Simulation summary

Formula	System	Method	Remark	Interaction energy (0.6 Å apart) [eV]	Interaction energy (0.7 Å apart) [eV]	Interaction energy (0.8 Å apart) [eV]	Interaction energy (0.9 Å apart) [eV]	Interaction energy (1 Å apart) [eV]	Interaction energy (1.1 Å apart) [eV]
two-atom system of uncharged K and Nb in free space	lowest potential curve found, separated-atom asymptote set to zero	scalar-relativistic ωB97M-V	not checked against measurements	818.3	503.7	317.0	199.2	128.9	86.01